Compound  Space group  System  Method  Result  expt.
PtIn$_{7}$Se$_{20}$  P1  -  DFT-HSE06  calculated band gap E$_{g}$ 1.21 eV  -
La$_{2}$WN$_{3}$  C2/m  (40-1)-oriented surface  DFT-r2SCAN  γ$_{surf}$ 1.28 J m-2  -
BaLaCuS$_{3}$  Pnma  -  DFT-r2SCAN  minimum site-exchange energy of two unlike atoms 0.60 eV  -
Mg$_{3}$NF$_{3}$  Pm-3m  gap: HSE06, wavelength: 589, thickness: 500  r²SCAN with independent particles and HSE06's gap, at long wavelengths  static refractive index in the independent-particle approximation 1.60; static birefringence Δn (IPA) 0.000  -
Dy$_{2}$CuAl$_{3}$  R-3m  -  DFT-r2SCAN  bulk modulus 88 GPa  -
Ni6SiAs  P4/mmm  (112) surface, slab: large  the study of adsorption in BEEF-vdW (on RPBE's structures)  Bayesian error estimate σ for the adsorption energy of hydrogen (BEEF-vdW) 0.09 eV  -
X2-Sc2SiO5  C2/c  -  PBE0  calculated minimum direct energy gap 7.23 eV; density ρ 3.50 g/cc; E$_{compound}$ − E$_{competing}$ phases 15 meV atom⁻¹  density 3.49 g/cm³
m-hafnium oxide  -  -  DFT-HSE06  ion-clamped dielectric constant 4.26; frequency of the lowest Γ-point optical mode 111 1/cm; max. Gamma-point phonon frequency (incl. LO/TO splitting) 810 1/cm  HfO2 (phase not stated): electronic permittivity 4 (from refractive index squared)
ZrAl$_{4}$C$_{4}$  P-3m1  $\mathrm{Cu_{i}}$  DFT-r2SCAN  single-atom copper binding energy in the host -1.63 eV; relaxation volume Ω$_{rel}$ of an interstitial copper atom 7.6 Å³; net cell magnetic moment change ΔM for one added Cu atom 0.00 μ_B  -
CaMgTe$_{2}$O$_{8}$  P2/c  -  r²SCAN+rVV10  shear modulus 51 GPa; Young's modulus E 131 GPa  -
CuFeO3  P-1  -  r²SCAN+U+rVV10  shear modulus 52 GPa; Young's modulus E 132 GPa  -
InAl$_{2}$N$_{3}$  Cmc2$_{1}$  -  derived from HSE06, and from the study of doping limits (r²SCAN, against HSE06's band edges)  energy span from the hole-doping limit to the electron-doping limit 3.80 eV  -
MgTeO4  P2/c  -  DFT-r2SCAN  density ρ 5.43 g/cc; E$_{compound}$ − E$_{competing}$ phases -54 meV atom⁻¹; cohesive energy per atom 4.33 eV/atom  -
Ra$_{4}$HfO$_{6}$  R-3c  (12-32)-oriented surface  DFT-r2SCAN  γ$_{surf}$ 0.70 J m-2  -
Zr$_{5}$CSb$_{3}$  P6$_{3}$/mcm  -  DFT-r2SCAN  bulk modulus 123 GPa  -
TiMoRe$_{2}$  Fm-3m  (221)-oriented surface  r²SCAN+rVV10  γ$_{surf}$ 3.88 J m-2  -